| formula | case | functional | remark | mean barium–ligand distance [Å] | shortest bond distance involving barium [Å] | Ba effective coordination number | greatest distance of any Ba atom from its ideal site [Å] | mean strontium–ligand distance [Å] | shortest bond distance involving strontium [Å] |
|---|---|---|---|---|---|---|---|---|---|
| BaTiO3-based perovskite alloy with 1 Sr on the Ba sublattice and 1 Zr on the Ti sublattice per 8 formula units | one quasi-random cell, stress-free, space group R3m | r2SCAN+rVV10 | not checked against measurements | 2.845 | 2.752 | 11.9 | 0.11 | 2.791 | 2.669 |